First-principles data

| Formula | Space group | Method | ΔEf [eV per atom] |
|---|---|---|---|
| Hf8Ni9Sn8 | P-4m2 | r2SCAN | -0.64 |